Computed values

Crystal; System; Theory; Remark; Long-range migration barrier from the deepest site (charge +1) [eV]
hydrogen interstitial (H_i) in a-InGaZnO4 quenched at a rate of 3 K/ps; independent structural model 7 with 168 atoms; hybrid DFT (HSE06); "a learned potential made the glass; the activation energy is too high, to judge by measurements"; 1.15